When orthorhombic In3AlN2Sb2 (Pmm2) (-2.4% [010] uniaxial strain, lateral dimensions fixed) is calculated with PW91, the computed band gap is 0.00 eV.